Calculated properties

PBEsol predicts that substitutional In on the Pb site (In_Pb) in a sheet of PbSb2Te4 (sublattice concentration 1/4) (remark: doubtful) has a net spin moment of the cell of 0.373 μB and a largest spin moment on one atom of 0.040 μB.
PBEsol gives substitutional As on the O site (As_O) (next to 2 Hf) in ordered BaHf0.5Zr0.5O3 (space group P4/mmm) (sublattice concentration 1/18) (remark: doubtful) a net spin moment of the cell of 0.500 μB and a largest spin moment on one atom of 0.162 μB.
PBE+U predicts that a neutral missing Ta atom (Va_Ta) (4-fold site) in Ta3VO10 (space group P-4) (calculated in a cell of 28 atoms) has a net spin moment of the cell of 5 μB and a largest spin moment on one atom of 1.172 μB.
r2SCAN gives a neutral missing Cl atom (v_Cl) (next to 8 Cl, 2 Lu and 1 Y) in YLuCl6 (space group P-6) (calculated in a cell of 24 atoms) a net spin moment of the cell of 1 μB and a largest spin moment on one atom of 0.201 μB.
RPBE predicts that substitutional Cl on the Se site (Cl_Se) (site 1 of 3) in ordered ZnSe0.75Te0.25 (space group P3m1) (Cl doping level: 16.7%) (remark: doubtful) has a net spin moment of the cell of 0.224 μB and a largest spin moment on one atom of 0.076 μB.
mBJ predicts that the neutral Al self-interstitial (Al_i) in Al4SiO8 (space group C2/m) (calculated in a cell of 26 atoms) (remark: doubtful) has a net spin moment of the cell of 1 μB.
r2SCAN gives Bi substituting for Ru in ZrRuO4 (space group Cmmm) (1 in 4) (remark: doubtful: the moment doesn't fit the electron count, so bands are partly filled on this k-mesh) a net spin moment of the cell of 2.693 μB and a largest spin moment on one atom of 1.285 μB.
r2SCAN predicts that substitutional H on the O site (H_O) in scheelite-type CaSeO4 (sublattice concentration 1/16) has a net spin moment of the cell of 1 μB and a largest spin moment on one atom of 0.428 μB.